Calculated properties

Crystal	Symmetry	System	Theory	Remark	Result
V3Cr2Ru	P4/mmm	(101) surface, 8.3 Å film	HSE06	doubtful: it includes the strain energy of another functional's geometry	surface energy per unit area 3.47 J m-2
YZnGeN3	Cc	neutral Zn vacancy, 36-atom cell	r2SCAN	-	net spin magnetic moment per cell 2 μ_B; maximum local spin moment 0.594 μ_B